Mg₂RhTe [#63] by r²SCAN → Im ε_inter at ħω = 3 eV 8.4, Im ε_inter at ħω = 5 eV 8.8
YRhAl [#62] by r²SCAN → Im ε_inter at ħω = 3 eV 14, Im ε_inter at ħω = 5 eV 6.5
Ba₃Pd₂P₂ [#71] by r2SCAN+rVV10 → Im ε_inter at ħω = 0.5 eV 3.4, Im ε_inter at ħω = 0.75 eV 4.7, Im ε_inter at ħω = 1 eV 6.8, Im ε_inter at ħω = 1.25 eV 13, Im ε_inter at ħω = 1.5 eV 9.9, Im ε_inter at ħω = 2 eV 12
ErRh4B4 [I41/acd] by r²SCAN → Im ε_inter at ħω = 0.5 eV 87, Im ε_inter at ħω = 0.75 eV 46, Im ε_inter at ħω = 1 eV 25, Im ε_inter at ħω = 1.25 eV 22, Im ε_inter at ħω = 1.5 eV 26, Im ε_inter at ħω = 2 eV 21
MgRhGa [#187] by r²SCAN → Im ε_inter at ħω = 0.5 eV 5.8, Im ε_inter at ħω = 0.75 eV 3.8, Im ε_inter at ħω = 1 eV 15, Im ε_inter at ħω = 1.25 eV 18, Im ε_inter at ħω = 1.5 eV 17, Im ε_inter at ħω = 2 eV 17
W₃RhB₃ [#63] by r²SCAN → Im ε_inter at ħω = 3 eV 17, Im ε_inter at ħω = 5 eV 13
SrNi₂Cu₃ [#191] by r²SCAN → Im ε_inter at ħω = 0.5 eV 37, Im ε_inter at ħω = 0.75 eV 46, Im ε_inter at ħω = 1 eV 41, Im ε_inter at ħω = 1.25 eV 24, Im ε_inter at ħω = 1.5 eV 18, Im ε_inter at ħω = 2 eV 13
Zr₈ON₂ [#12] by r²SCAN → Im ε_inter at ħω = 0.5 eV 51, Im ε_inter at ħω = 0.75 eV 44, Im ε_inter at ħω = 1 eV 32, Im ε_inter at ħω = 1.25 eV 27, Im ε_inter at ħω = 1.5 eV 23, Im ε_inter at ħω = 2 eV 20
Sc₂Ni₃Zn₄ [#69] by r²SCAN → Im ε_inter at ħω = 3 eV 12, Im ε_inter at ħω = 5 eV 6.2
LaY5Au4 [P4/mmm] by r²SCAN → Im ε_inter at ħω = 3 eV 6.4, Im ε_inter at ħω = 5 eV 5.6
RuPdAl2 [P4/mmm] by r²SCAN → Im ε_inter at ħω = 3 eV 7.9, Im ε_inter at ħω = 5 eV 7.2
NiCuIn₄ [#140] by r²SCAN → Im ε_inter at ħω = 0.5 eV 86, Im ε_inter at ħω = 0.75 eV 46, Im ε_inter at ħω = 1 eV 36, Im ε_inter at ħω = 1.25 eV 28, Im ε_inter at ħω = 1.5 eV 27, Im ε_inter at ħω = 2 eV 23
Ca2Al3Ge [Pmm2] by r²SCAN → Im ε_inter at ħω = 0.5 eV 11, Im ε_inter at ħω = 0.75 eV 11, Im ε_inter at ħω = 1 eV 11, Im ε_inter at ħω = 1.25 eV 6.3, Im ε_inter at ħω = 1.5 eV 7.4, Im ε_inter at ħω = 2 eV 22
Mn2SbAs [P-6m2] by r²SCAN → Im ε_inter at ħω = 3 eV 10, Im ε_inter at ħω = 5 eV 8.1
U₂AsON [#156] by r²SCAN → Im ε_inter at ħω = 3 eV 9.7, Im ε_inter at ħω = 5 eV 5.6
NbPtGe [#62] by r²SCAN → Im ε_inter at ħω = 0.5 eV 52, Im ε_inter at ħω = 0.75 eV 28, Im ε_inter at ħω = 1 eV 25, Im ε_inter at ħω = 1.25 eV 26, Im ε_inter at ħω = 1.5 eV 28, Im ε_inter at ħω = 2 eV 22
Ta₄Nb₃W [#53] by r²SCAN → Im ε_inter at ħω = 0.5 eV 42, Im ε_inter at ħω = 0.75 eV 13, Im ε_inter at ħω = 1 eV 8.1, Im ε_inter at ħω = 1.25 eV 8.0, Im ε_inter at ħω = 1.5 eV 9.8, Im ε_inter at ħω = 2 eV 13
Nb2CrFe [Fm-3m] by r²SCAN → Im ε_inter at ħω = 0.5 eV 64, Im ε_inter at ħω = 0.75 eV 61, Im ε_inter at ħω = 1 eV 61, Im ε_inter at ħω = 1.25 eV 48, Im ε_inter at ħω = 1.5 eV 45, Im ε_inter at ħω = 2 eV 41
Mg₂Pd₂Al [#71] by r²SCAN → Im ε_inter at ħω = 0.5 eV 99, Im ε_inter at ħω = 0.75 eV 30, Im ε_inter at ħω = 1 eV 14, Im ε_inter at ħω = 1.25 eV 9.6, Im ε_inter at ħω = 1.5 eV 8.1, Im ε_inter at ħω = 2 eV 6.2
MgFe₆Ge₆ [#191] by r²SCAN → Im ε_inter at ħω = 3 eV 18, Im ε_inter at ħω = 5 eV 12
VRu₂Pd [#123] by r²SCAN → Im ε_inter at ħω = 0.5 eV 74, Im ε_inter at ħω = 0.75 eV 74, Im ε_inter at ħω = 1 eV 75, Im ε_inter at ħω = 1.25 eV 62, Im ε_inter at ħω = 1.5 eV 62, Im ε_inter at ħω = 2 eV 52
LaAg₂SnSi [#107] by r²SCAN → Im ε_inter at ħω = 3 eV 15, Im ε_inter at ħω = 5 eV 8.8
ZrPdAl [#63] by r²SCAN → Im ε_inter at ħω = 3 eV 13, Im ε_inter at ħω = 5 eV 10
Hf₂RhIr [#59] by r²SCAN → Im ε_inter at ħω = 0.5 eV 76, Im ε_inter at ħω = 0.75 eV 40, Im ε_inter at ħω = 1 eV 34, Im ε_inter at ħω = 1.25 eV 29, Im ε_inter at ħω = 1.5 eV 20, Im ε_inter at ħω = 2 eV 14